{"formula": "TiAl2", "sg": "#65", "case": "chlorine-for-aluminum substitution, 2b Al sublattice, a axis shorter than b axis", "xc": "LAK + defect scattering theory", "remark": "not checked against measurements", "average residual resistivity per at.% over crystal directions, dilute limit [μΩ cm per at.%]": 29.8}
{"formula": "adsorption of MoO2Cl2 on Ta-terminated θ-TaN(0001) (bare)", "case": "intact molecule, surface coverage 1.12 nm^-2", "xc": "r²SCAN+rVV10", "remark": "this method missed its lab check; partly dissociated, with a bond stretched by over 18%; the surface is metastable, as it has a lower form; at best metastable, as a reacted form is lower in r2SCAN+rVV10", "adsorbate binding energy Eb (more negative = stronger binding) [eV]": -7.11}
{"formula": "α-cristobalite SiO2(101) surface with 4.9 single silanol groups per nm²", "case": "N atom (in C6H19HfInN3O2; bonded to 2 C, Hf and In) of the adsorbed product of the step In-O-H* + Hf(NMe2)4 → In-O-Hf(NMe2)3* + HNMe2 (earlier: InMe3 binds at O-H and loses Me as CH4, then H2O replaces the grafted group's Me with OH, releasing CH4 (twice)), coverage 0.61 × 10¹⁴ cm⁻²", "xc": "PBEsol ΔSCF on r²SCAN+rVV10 geometries", "remark": "its lab check passed, but had no case like this; the product may have lower forms", "BE(N 1s) relative to E_vac of the surface prior to adsorption (single-line experimental calibration) [eV]": 404.58}
{"formula": "the aqueous cleavage of the Ge-Si bond of GeHF2-SiH3 (a cluster model of SiGe) by water", "case": "3 further explicit waters, in pure water, an alternative to the lowest path found, associative path", "xc": "ωB97M-V/C-PCM//B3LYP-D4", "remark": "this method missed its lab check; rough, as a constrained structure stands in for a saddle; ωB97M-V's barriers for Ge and SiGe are far above those from measured etch rates", "overall free-energy barrier ΔG‡ (25 °C, largest climb from the reactants or any earlier minimum) [kJ/mol]": 190.0}
{"formula": "amorphous InGaZnO_x (In/Ga/Zn molar ratio 4/2/3)", "case": "O atom (of a hydroxyl; neighbours In at 2.24 Å (which has 5 O), In at 2.26 Å (6 O), In at 2.32 Å (6 O); H at 0.984 Å; 0.98 Å from the defect) at interstitial H (charge -1; as a hydroxyl; nearest metals In at 2.3 Å, Zn at 2.5 Å, In at 2.6 Å, Zn at 2.8 Å and In at 2.9 Å)", "xc": "r²SCAN", "remark": "such values missed their lab check; a learned potential made the glass; metals trap two of the electrons, and in HSE06 such forms are almost never as stable as charge +1; includes a lasting rearrangement of the glass", "¹⁷O quadrupolar coupling constant C_Q [MHz]": -5.24, "quadrupolar asymmetry parameter ηQ": 0.26}
{"formula": "cyclo[C(CHCH3)CHCHCHCH]* + O* → cyclo[C(CHCH2)CHCHCHCH]* + OH* on Ir(111)", "xc": "rev-vdW-DF2", "remark": "a lower path, on which other bonds change too, may exist", "carbon-hydrogen distance in the activated complex (bond being broken) [Å]": 1.51, "forming H-O bond distance at the TS [Å]": 1.09, "magnitude of the imaginary frequency at the transition state in the rigid-slab approximation [cm⁻¹]": 559, "Bader charge on the adsorbate in the transition state (net) [e]": -0.63, "ZPE(TS) − ZPE(reactant state) [eV]": -0.15}
{"formula": "GeH(OH)2 → GeH(OH) + OH (gas phase)", "xc": "ωB97M-V//ωB97X-D3(BJ)", "remark": "not checked against measurements", "bond cleavage energy at 0 K [eV]": 2.67}
{"formula": "Nb2F5", "sg": "#229", "xc": "r²SCAN+rVV10//rev-vdW-DF2", "remark": "not checked against measurements; has imaginary modes; open d shells are described poorly without a U", "harmonic formation free energy at 200 °C relative to solid Nb and gaseous F2 at 1 bar [eV per atom]": -2.739, "harmonic formation free energy at 300 °C relative to solid Nb and gaseous F2 at 1 bar [eV per atom]": -2.679, "harmonic formation free energy at 400 °C relative to solid Nb and gaseous F2 at 1 bar [eV per atom]": -2.620}
{"formula": "bare Cu2O(111)", "case": "ordered monolayer of the alcohol C10H5F17O (R-OH → RO* + H*, R = 1H,1H,2H,2H-perfluorodecyl, H* on a surface anion), 1.61 molecules per nm², 1 per cell", "xc": "optB88-vdW on rev-vdW-DF2 geometries", "remark": "this kind of calculation missed its lab check; such changes were mostly too negative; a non-stoichiometric surface may be more stable; protons moved, so the layer isn't quite the equation's product; includes a rearrangement of the surface; the reference surface relaxed to a lower form", "work function shift ΔΦ on coating (vacuum-level step, excluding band bending) [eV]": -1.04}
{"formula": "gas-phase reaction YI3 → YI2 + I", "xc": "r²SCAN-D4//PBE0-D3(BJ)", "remark": "not checked against measurements", "bond dissociation enthalpy, ΔH_298 [kJ/mol]": 372.5}
{"formula": "gas-phase reaction HN(CH3)2 + cyclo[OSiH2OSiH2OSiH2] → CH3N(CH3)SiH2OSiH2OSiH2OH", "case": "second reactant: a molecular model of a siloxane ring of three Si; surface modeled: silica", "xc": "ωB97X-D3(BJ)", "H–N distance in the product (broken bond) [Å]": 1.84, "MBO(H···N) for the cleaved bond in the product": 0.07, "product H-O bond length (bond formed by the reaction) [Å]": 0.99, "H-O Mayer BO (bond formed, product)": 0.88, "product Si-N bond length (bond formed by the reaction) [Å]": 1.74, "Si-N Mayer BO (bond formed, product)": 1.02}
{"formula": "4H polytype of SiC (P6₃mc) in which tin occupies 1.56% of the silicon sites (7.6×10²⁰ dopants per cm³)", "case": "ordered neutral h-site dopants, 4 C neighbors, undoped-host lattice (r2SCAN), site sym. 3m, w/o SOC", "xc": "HSE06 on r²SCAN geometries", "remark": "not checked against measurements; another form is close in energy, and other methods may prefer it", "number of free carriers per dopant atom in the host bands": 0.00, "computed doped-supercell band gap (filled to empty bands, sampled k-points) [eV]": 3.116}
{"formula": "InGaZnO4 (amorphous, 6.9 surface OH per nm²)", "case": "surface O atom (bonded to H and Ga, and to Si of the adsorbate; 1.1 Å below the adsorbate-free surface's top heavy atom) beside intact adsorbed SiH(NMe2)3, coverage 0.86 × 10¹⁴ cm⁻²", "xc": "HSE06 ΔSCF on r²SCAN+rVV10 geometries", "remark": "its lab check passed, but had no case like this; one small patch, and a learned potential made the glass; the surface is metastable, as it has a lower form; at best metastable, as a reacted form is lower", "BE(O 1s) relative to E_vac of the surface prior to adsorption (single-line experimental calibration) [eV]": 536.41, "O 1s chemical shift referenced to the substrate's own O 1s line [eV]": 1.87}
{"formula": "cubic BAs", "sg": "#216", "case": "interstitial fluorine, net charge -1 per defect, number density 1 x 10^20/cm^3, scattering by free charge carriers excluded", "xc": "HSE06 (partly with r²SCAN force constants) + T-matrix and Boltzmann transport", "remark": "the same calculation in r2SCAN missed its lab check on dopants that give free carriers", "lattice contribution to the thermal conductivity at 200 K [W/m-K]": 396, "lattice contribution to the thermal conductivity at 400 K [W/m-K]": 260, "lattice contribution to the thermal conductivity at 600 K [W/m-K]": 198}
{"formula": "a-Al2O3 with an OH site density of 7.2 sites/nm²", "case": "reaction O-[C3H9Si]* + AlMe2(OiPr) → O-AlMe(OiPr)* + [C3H9Si]Me (AlMe2(OiPr) = isopropoxodimethylaluminium) at a full inhibitor layer of (dimethylamino)trimethylsilane (bound by SiMe3(NMe2) + H* → SiC3H9* + C2H7N; 2.7 per nm²), less one molecule per cell,, simulation cell cross-section 1.11 nm²", "xc": "HSE06-D3(BJ)//r²SCAN+rVV10", "remark": "not checked against measurements; one patch of a glass that a learned potential made; the slab has a lower form", "reaction energy to the adsorbed products, relative to the separated reactants [eV]": -1.16, "ΔEr for non-interacting reactants going to non-interacting products [eV]": -0.59}
{"formula": "bare Ru(0001)", "case": "surface Ru atom (bonded to 9 Ru, and to Cl of the adsorbate; level with the adsorbate-free surface's top heavy atom; one of 3 alike) beside intact adsorbed SiCl4, coverage 0.99 per nm²", "xc": "r²SCAN on r²SCAN+rVV10 geometries", "remark": "at best metastable, as a reacted form is lower", "Ru Bader charge (ground state) [e]": 0.00, "final-state Bader charge of Ru, including the core-hole charge [e]": -0.27}